| Compound | Space group | Case | Method | Aluminum-27 nuclear quadrupole coupling eQV_zz/h [MHz] | Voronoi atomic spin population ρ [electrons] |
|---|---|---|---|---|---|
| α-Al2O3 | R-3c | Mg on Al's site next to N on O's site, charge +1, spin 1/2, about C1 symmetry, nucleus: Al with 6 O at 1.83 to 1.98 Å, 2.84 Å from the atom with the most spin | PBEsol on HSE06 geometries | 4.69 | 0.009 |